DFT results

PET-OMAD-S (machine-learned potential) run on TiZrN (010) in No. 65, 3.8 Å thick layer finished: surface energy = 2.32 J/m²
PBEsol run on Sb3In2GaSe6Te3, nanosheet finished: formation energy = -0.29 eV per atom
LDA run on Cd3SeTe2 (010) in No. 44, 20.2 Å thick layer finished: calculated band gap = 0.76 eV
AM05 run on orthorhombic PtSi in Pnma, (010) surface, 10.8 Å film finished: work function = 4.88 eV [expt.: PtSi (Pnma): work function = 5.4 eV (300 K)]